Computed values

crystal & space group & system & theory & remark & vacancy trapping energy of interstitial fluorine neglecting zero-point energy (positive when trapping is favorable) [eV] & vacancy trap binding energy for the fluorine interstitial (attraction positive, r2SCAN ZPVE included) [eV] \\
\hline
V$_{2}$N & P$\bar{3}$1m, #162 & one F atom captured by the V monovacancy, F with 3 V and 1 N neighbors & r²SCAN+rVV10 on rescaled r²SCAN geometries & not checked against measurements & 1.94 & 1.93 \\
ZrB2 & P6/mmm & F trapped at a vacancy of B, F next to 3 Zr and 4 B & RPBE on rescaled r²SCAN geometries & not checked against measurements & 3.29 & 3.30 \\